Within PBEsol, EuNb2O6 (P4/mmm) (-2% uniaxial strain along [001]) is found to have a mean lateral strain ε_lat of 0.528 %.
Within r2SCAN, Hf3TiO8 (I-42m, No. 121) is found to have a harmonic mean of the directional hole effective masses of 1.631 mₑ.